First-principles data

YCo (space group P63/mmc), on the lattice of YRu
functional: DFT (r2SCAN)
mean nearest-neighbour distance: 2.681 Å
average of the 2 shortest interatomic distances from the Co site: 2.392 Å

gamma-MnO2 (space group C2/m)
functional: DFT (PBEsol)
remark: not the ground state
Debye temperature derived from elastic moduli: 642.2 K